Relaxed structures from a DFT study of Ge on Si's site at the C core of the Lomer edge dislocation in SiC (F-43m)

They can include metastable forms and reference structures, such as a clean host or a free molecule. Learned potentials proposed many of the starting structures, and made any amorphous part.

The defect in the dipole's cell (C280GeSi279), relaxed in r2SCAN:
560
Lattice="15.3561 -15.482 -1.5404 15.3562 15.482 1.5401 0 0 12.3218" pbc="T T T"
Si 15.314 -13.82 0
C 13.916 -12.651 0
C 16.969 -12.725 0
Si 15.748 -9.396 0.001
Si 18.828 -9.443 0
Si 12.738 -9.318 0.001
Si 9.729 -9.205 0.001
C 20.431 -8.354 0
C 14.277 -8.264 0
C 17.314 -8.304 0
C 8.187 -8.194 0.001
C 11.27 -8.206 0.001
Si 6.649 -5.162 0
Si 9.726 -5.162 0
Si 12.734 -5.072 0
Si 15.731 -4.989 0
Si 18.82 -4.948 0
Si 21.964 -4.885 0.002
Si 25.121 -4.886 0.003
C 8.187 -4.177 0
C 5.178 -4.059 0
C 11.196 -4.059 0
C 14.164 -3.906 0
C 17.215 -3.86 0
C 20.339 -3.791 0
C 26.752 -3.802 0.007
C 23.539 -3.703 0.006
Si 7.038 -1.041 0
Si 9.337 -1.041 0
Si 4.177 -0.678 0
Si 12.197 -0.678 0
Si 1.125 -0.583 0
Si 15.25 -0.583 0
Si 18.355 -0.515 0
Si 28.732 -0.516 0
Si 21.551 -0.364 0
Si 25.533 -0.37 0.014
C 15.067 -14.906 1.54
Si 14.074 -11.563 1.54
Si 17.123 -11.632 1.54
C 18.76 -10.562 1.54
C 15.664 -10.489 1.54
C 12.677 -10.373 1.54
Si 8.187 -7.182 1.54
Si 11.272 -7.185 1.54
Si 14.287 -7.195 1.54
Si 17.325 -7.192 1.54
Si 20.434 -7.206 1.541
Si 23.543 -7.212 1.541
C 6.64 -6.176 1.54
C 9.734 -6.176 1.54
C 12.778 -6.118 1.54
C 15.788 -6.082 1.54
C 18.867 -6.075 1.54
C 21.987 -6.04 1.541
Si 8.187 -3.175 1.54
Si 5.25 -3.017 1.54
Si 11.124 -3.017 1.54
Si 14.04 -2.822 1.54
Si 17.096 -2.758 1.54
Si 20.256 -2.667 1.54
Si 26.832 -2.67 1.542
Si 23.542 -2.542 1.542
C 6.771 -2.05 1.54
C 9.603 -2.05 1.54
C 3.929 -1.759 1.54
C 12.445 -1.759 1.54
C 15.464 -1.671 1.54
C 18.559 -1.612 1.54
C 28.528 -1.612 1.54
C 21.771 -1.481 1.54
C 25.316 -1.483 1.548
Si 6.235 1.434 1.54
Si 10.14 1.434 1.54
Si 3.048 1.597 1.54
Si 13.327 1.597 1.54
Si 16.417 1.661 1.54
Si 19.439 1.758 1.54
Si 27.649 1.759 1.54
Si 22.254 2.087 1.54
Si 24.833 2.087 1.54
C 8.188 2.408 1.54
C 4.78 2.654 1.54
C 11.595 2.654 1.54
C 14.762 2.756 1.54
C 17.815 2.829 1.54
C 20.701 3.049 1.54
C 26.386 3.049 1.54
C 23.543 3.323 1.541
Si 6.622 5.944 1.54
Si 9.753 5.943 1.54
Si 12.904 6.037 1.54
Si 15.984 6.084 1.54
Si 18.993 6.164 1.541
Si 22.001 6.278 1.542
C 8.187 7.108 1.54
C 11.299 7.126 1.54
C 14.418 7.175 1.54
C 17.454 7.218 1.541
C 20.459 7.276 1.541
Si 18.996 10.41 1.54
Si 12.913 10.527 1.543
Si 16 10.492 1.54
C 14.516 11.62 1.541
C 17.567 11.575 1.54
Si 15.313 -13.82 3.081
C 13.916 -12.651 3.081
C 16.969 -12.725 3.081
Si 15.748 -9.396 3.08
Si 18.827 -9.444 3.08
Si 12.738 -9.318 3.08
Si 9.729 -9.205 3.08
C 20.431 -8.355 3.08
C 14.277 -8.264 3.08
C 17.314 -8.304 3.08
C 8.187 -8.194 3.08
C 11.27 -8.206 3.08
Si 6.649 -5.162 3.081
Si 9.726 -5.162 3.081
Si 12.734 -5.072 3.081
Si 15.731 -4.989 3.081
Si 18.82 -4.949 3.08
Si 21.965 -4.883 3.08
Si 25.121 -4.884 3.081
C 8.187 -4.177 3.081
C 5.178 -4.059 3.081
C 11.196 -4.059 3.081
C 14.164 -3.906 3.081
C 17.215 -3.86 3.081
C 20.339 -3.791 3.08
C 26.749 -3.795 3.08
C 23.542 -3.697 3.08
Si 7.037 -1.041 3.08
Si 9.337 -1.04 3.081
Si 4.177 -0.678 3.081
Si 12.197 -0.678 3.081
Si 1.125 -0.583 3.081
Si 15.25 -0.583 3.081
Si 18.355 -0.515 3.081
Si 28.732 -0.516 3.08
Si 21.55 -0.364 3.081
Si 25.537 -0.366 3.08
C 5.897 0.376 3.08
C 10.477 0.376 3.081
C 2.799 0.514 3.081
C 13.576 0.514 3.08
C 16.664 0.576 3.081
C 19.761 0.673 3.081
C 27.326 0.674 3.08
C 22.725 1.069 3.08
C 24.362 1.069 3.08
Si 8.187 3.575 3.08
Si 4.907 3.76 3.08
Si 11.467 3.759 3.08
Si 14.608 3.849 3.081
Si 17.658 3.917 3.081
Si 20.609 4.101 3.08
Si 26.478 4.101 3.08
Si 23.543 4.289 3.08
C 6.596 4.781 3.08
C 9.778 4.781 3.08
C 12.971 4.919 3.08
C 16.067 4.991 3.08
C 19.054 5.108 3.08
C 22.013 5.271 3.081
C 25.074 5.271 3.08
Si 11.297 8.274 3.081
Si 14.408 8.286 3.081
Si 17.444 8.286 3.081
Si 20.458 8.297 3.081
C 9.743 9.441 3.082
C 12.866 9.402 3.082
C 15.943 9.399 3.081
C 18.953 9.365 3.081
Si 14.635 12.723 3.081
Si 17.69 12.66 3.08
C 16.266 13.811 3.081
C 15.067 -14.905 4.621
Si 14.077 -11.56 4.619
Si 17.124 -11.631 4.62
C 18.76 -10.561 4.621
C 15.666 -10.487 4.62
C 12.678 -10.373 4.62
Si 8.187 -7.183 4.621
Si 11.272 -7.186 4.621
Si 14.287 -7.196 4.621
Si 17.325 -7.193 4.621
Si 20.434 -7.206 4.62
Si 23.543 -7.212 4.62
C 6.64 -6.176 4.621
C 9.734 -6.177 4.621
C 12.777 -6.118 4.621
C 15.787 -6.082 4.621
C 18.867 -6.075 4.621
C 21.986 -6.04 4.619
Si 8.187 -3.175 4.621
Si 5.25 -3.017 4.621
Si 11.124 -3.017 4.621
Si 14.04 -2.822 4.621
Si 17.096 -2.758 4.621
Si 20.256 -2.667 4.621
Si 26.832 -2.67 4.619
Si 23.542 -2.541 4.619
C 6.771 -2.05 4.621
C 9.603 -2.05 4.621
C 3.93 -1.759 4.621
C 12.445 -1.759 4.621
C 15.464 -1.671 4.621
C 18.559 -1.612 4.621
C 28.528 -1.612 4.621
C 21.771 -1.481 4.621
C 25.316 -1.483 4.613
Si 6.235 1.434 4.621
Si 10.14 1.434 4.621
Si 3.048 1.597 4.621
Si 13.327 1.597 4.621
Si 16.417 1.661 4.621
Si 19.439 1.759 4.621
Si 27.648 1.759 4.621
Si 22.254 2.087 4.62
Si 24.833 2.087 4.62
C 8.187 2.408 4.621
C 4.78 2.654 4.621
C 11.595 2.654 4.621
C 14.762 2.756 4.621
C 17.815 2.829 4.621
C 20.701 3.049 4.621
C 26.386 3.049 4.62
C 23.543 3.324 4.62
Si 6.621 5.943 4.621
Si 9.753 5.942 4.621
Si 12.904 6.037 4.621
Si 15.985 6.083 4.621
Si 18.993 6.163 4.62
Si 22.001 6.277 4.619
C 8.187 7.107 4.621
C 11.3 7.125 4.621
C 14.419 7.174 4.621
C 17.454 7.217 4.62
C 20.459 7.276 4.62
Si 18.996 10.41 4.621
Si 12.912 10.53 4.621
Si 16 10.492 4.621
C 14.516 11.621 4.621
C 17.567 11.576 4.621
Si 25.533 -0.369 6.147
Si 15.318 -13.818 6.161
C 16.971 -12.724 6.161
C 13.924 -12.645 6.158
Si 15.748 -9.396 6.161
Si 18.828 -9.443 6.161
Si 12.738 -9.318 6.161
Si 9.728 -9.207 6.161
C 20.431 -8.354 6.161
C 14.277 -8.264 6.161
C 17.314 -8.304 6.161
C 8.187 -8.195 6.161
C 11.27 -8.207 6.161
Si 6.649 -5.162 6.161
Si 9.726 -5.162 6.161
Si 12.734 -5.072 6.161
Si 15.731 -4.989 6.161
Si 18.82 -4.949 6.161
Si 21.964 -4.885 6.158
Si 25.121 -4.886 6.158
C 8.187 -4.178 6.161
C 5.178 -4.059 6.161
C 11.196 -4.059 6.161
C 14.164 -3.907 6.161
C 17.215 -3.86 6.161
C 20.339 -3.792 6.161
C 26.752 -3.802 6.154
C 23.539 -3.703 6.155
Si 7.038 -1.041 6.161
Si 9.337 -1.041 6.161
Si 4.178 -0.678 6.161
Si 12.197 -0.678 6.161
Si 1.125 -0.583 6.161
Si 15.25 -0.583 6.161
Si 18.355 -0.515 6.161
Si 28.732 -0.516 6.161
Si 21.55 -0.364 6.161
C 5.898 0.376 6.161
C 10.477 0.376 6.161
C 2.799 0.515 6.161
C 13.576 0.514 6.161
C 16.664 0.576 6.161
C 19.761 0.674 6.161
C 27.326 0.674 6.162
C 22.724 1.07 6.161
C 24.362 1.069 6.162
Si 8.187 3.576 6.161
Si 4.908 3.76 6.161
Si 11.467 3.759 6.161
Si 14.608 3.849 6.161
Si 17.657 3.918 6.161
Si 20.607 4.103 6.159
Si 26.478 4.103 6.159
Si 23.541 4.294 6.157
C 6.596 4.782 6.161
C 9.778 4.781 6.161
C 12.971 4.919 6.161
C 16.067 4.991 6.161
C 19.052 5.109 6.16
C 22.01 5.273 6.159
C 25.074 5.272 6.159
Si 11.297 8.274 6.16
Si 14.408 8.286 6.16
Si 17.444 8.286 6.161
Si 20.458 8.296 6.161
C 9.743 9.441 6.16
C 12.866 9.401 6.159
C 15.944 9.399 6.161
C 18.953 9.364 6.161
Si 14.635 12.723 6.161
Si 17.69 12.66 6.161
C 16.266 13.811 6.161
C 25.303 -1.527 7.643
C 15.079 -14.904 7.701
Si 14.077 -11.56 7.701
Si 17.125 -11.631 7.701
C 18.761 -10.561 7.701
C 15.667 -10.487 7.701
C 12.678 -10.373 7.701
Si 8.187 -7.183 7.701
Si 11.272 -7.187 7.701
Si 14.287 -7.196 7.701
Si 17.325 -7.192 7.701
Si 20.434 -7.205 7.701
Si 23.543 -7.21 7.701
C 6.64 -6.177 7.701
C 9.734 -6.177 7.701
C 12.777 -6.118 7.701
C 15.787 -6.082 7.701
C 18.867 -6.075 7.701
C 21.988 -6.038 7.701
Si 8.187 -3.175 7.701
Si 5.251 -3.017 7.701
Si 11.124 -3.017 7.701
Si 14.04 -2.822 7.701
Si 17.096 -2.758 7.701
Si 20.256 -2.666 7.701
Si 26.832 -2.681 7.691
Si 23.541 -2.549 7.692
C 6.771 -2.05 7.701
C 9.603 -2.05 7.701
C 3.93 -1.759 7.701
C 12.445 -1.759 7.701
C 15.464 -1.671 7.701
C 18.559 -1.611 7.701
C 28.526 -1.612 7.702
C 21.772 -1.48 7.701
Si 6.236 1.434 7.701
Si 10.14 1.434 7.701
Si 3.05 1.598 7.701
Si 13.327 1.597 7.701
Si 16.417 1.661 7.701
Si 19.437 1.759 7.701
Si 27.661 1.771 7.695
Si 22.249 2.093 7.697
Si 24.827 2.099 7.696
C 8.187 2.408 7.701
C 4.781 2.655 7.701
C 11.595 2.654 7.701
C 14.762 2.756 7.701
C 17.814 2.83 7.701
C 20.696 3.053 7.699
C 26.387 3.051 7.7
C 23.537 3.332 7.696
Si 6.622 5.944 7.701
Si 9.753 5.943 7.701
Si 12.904 6.037 7.701
Si 15.984 6.084 7.701
Si 18.993 6.163 7.701
Si 22.001 6.276 7.701
C 8.187 7.108 7.701
C 11.299 7.126 7.701
C 14.418 7.176 7.701
C 17.454 7.217 7.701
C 20.46 7.276 7.701
Si 18.996 10.41 7.701
Si 12.913 10.527 7.698
Si 16 10.492 7.701
C 14.516 11.62 7.701
C 17.567 11.575 7.701
Si 15.318 -13.818 9.242
C 16.971 -12.724 9.242
C 13.923 -12.645 9.245
Si 15.749 -9.396 9.242
Si 18.828 -9.443 9.242
Si 12.738 -9.318 9.242
Si 9.728 -9.207 9.242
C 20.432 -8.354 9.241
C 14.277 -8.264 9.242
C 17.314 -8.304 9.241
C 8.187 -8.195 9.242
C 11.27 -8.207 9.242
Si 6.649 -5.162 9.241
Si 9.726 -5.162 9.241
Si 12.734 -5.072 9.241
Si 15.731 -4.989 9.241
Si 18.82 -4.948 9.241
Si 21.965 -4.882 9.241
Si 25.12 -4.883 9.241
C 8.187 -4.178 9.241
C 5.178 -4.059 9.241
C 11.196 -4.059 9.241
C 14.164 -3.907 9.241
C 17.215 -3.86 9.241
C 20.339 -3.791 9.241
C 26.747 -3.793 9.242
C 23.543 -3.696 9.241
Si 7.038 -1.041 9.241
Si 9.337 -1.041 9.242
Si 4.18 -0.678 9.242
Si 12.197 -0.678 9.241
Si 1.133 -0.583 9.242
Si 15.249 -0.583 9.241
Si 18.355 -0.515 9.241
Si 28.752 -0.514 9.242
Si 21.551 -0.361 9.241
Ge 25.551 -0.373 9.241
C 5.899 0.376 9.241
C 10.477 0.376 9.242
C 2.803 0.515 9.242
C 13.576 0.514 9.242
C 16.664 0.576 9.241
C 19.76 0.674 9.242
C 27.391 0.711 9.242
C 22.714 1.083 9.241
C 24.335 1.12 9.241
Si 8.188 3.576 9.242
Si 4.908 3.76 9.242
Si 11.467 3.76 9.242
Si 14.608 3.849 9.242
Si 17.657 3.918 9.242
Si 20.607 4.102 9.241
Si 26.479 4.102 9.241
Si 23.541 4.291 9.241
C 6.596 4.782 9.242
C 9.779 4.781 9.242
C 12.971 4.92 9.242
C 16.066 4.992 9.242
C 19.052 5.109 9.242
C 22.011 5.272 9.241
C 25.073 5.27 9.241
Si 11.297 8.276 9.241
Si 14.407 8.287 9.242
Si 17.444 8.286 9.241
Si 20.458 8.296 9.241
C 9.743 9.443 9.241
C 12.865 9.405 9.241
C 15.943 9.399 9.242
C 18.953 9.364 9.242
Si 14.634 12.722 9.241
Si 17.691 12.66 9.241
C 16.267 13.811 9.242
C 15.067 -14.906 10.781
Si 14.077 -11.56 10.784
Si 17.124 -11.631 10.782
C 18.76 -10.561 10.782
C 15.667 -10.487 10.783
C 12.678 -10.373 10.782
Si 8.187 -7.183 10.782
Si 11.272 -7.186 10.782
Si 14.287 -7.195 10.782
Si 17.325 -7.192 10.782
Si 20.434 -7.205 10.782
Si 23.543 -7.21 10.782
C 6.64 -6.176 10.782
C 9.734 -6.176 10.782
C 12.777 -6.118 10.782
C 15.788 -6.082 10.782
C 18.867 -6.075 10.782
C 21.988 -6.038 10.782
Si 8.187 -3.175 10.782
Si 5.25 -3.017 10.782
Si 11.124 -3.017 10.782
Si 14.04 -2.822 10.782
Si 17.096 -2.758 10.782
Si 20.256 -2.666 10.781
Si 26.832 -2.681 10.793
Si 23.541 -2.55 10.791
C 6.771 -2.05 10.782
C 9.603 -2.05 10.782
C 3.93 -1.759 10.782
C 12.445 -1.759 10.782
C 15.464 -1.671 10.782
C 18.559 -1.611 10.782
C 28.526 -1.612 10.781
C 21.772 -1.48 10.782
C 25.304 -1.528 10.839
Si 6.236 1.434 10.782
Si 10.14 1.434 10.782
Si 3.05 1.597 10.782
Si 13.327 1.597 10.782
Si 16.417 1.661 10.782
Si 19.437 1.759 10.782
Si 27.661 1.772 10.789
Si 22.25 2.093 10.785
Si 24.827 2.099 10.787
C 8.188 2.408 10.782
C 4.781 2.654 10.782
C 11.595 2.654 10.782
C 14.762 2.756 10.782
C 17.814 2.83 10.782
C 20.696 3.052 10.783
C 26.387 3.051 10.783
C 23.537 3.332 10.787
Si 6.622 5.944 10.782
Si 9.753 5.943 10.782
Si 12.903 6.038 10.782
Si 15.984 6.084 10.782
Si 18.993 6.163 10.782
Si 22.001 6.276 10.782
C 8.187 7.109 10.782
C 11.299 7.127 10.782
C 14.418 7.176 10.782
C 17.454 7.217 10.782
C 20.46 7.276 10.782
Si 18.996 10.41 10.782
Si 12.911 10.532 10.782
Si 16 10.492 10.782
C 14.516 11.621 10.782
C 17.567 11.575 10.782
C 5.898 0.376 12.322
C 10.477 0.376 12.322
C 2.799 0.514 12.322
C 13.576 0.514 12.322
C 16.664 0.576 12.322
C 19.761 0.674 12.322
C 27.327 0.674 12.321
C 22.724 1.07 12.321
C 24.362 1.068 12.32
Si 8.188 3.576 12.322
Si 4.908 3.76 12.322
Si 11.467 3.76 12.322
Si 14.608 3.849 12.322
Si 17.657 3.918 12.322
Si 20.607 4.103 12.323
Si 26.478 4.103 12.323
Si 23.541 4.294 12.326
C 6.596 4.782 12.322
C 9.779 4.781 12.322
C 12.971 4.92 12.322
C 16.066 4.992 12.322
C 19.052 5.109 12.323
C 22.01 5.273 12.324
C 25.073 5.272 12.323
Si 11.297 8.276 12.322
Si 14.407 8.287 12.322
Si 17.444 8.286 12.322
Si 20.458 8.296 12.322
C 9.743 9.443 12.322
C 12.865 9.405 12.322
C 15.943 9.399 12.322
C 18.953 9.364 12.322
Si 14.634 12.723 12.322
Si 17.69 12.66 12.322
C 16.267 13.811 12.322
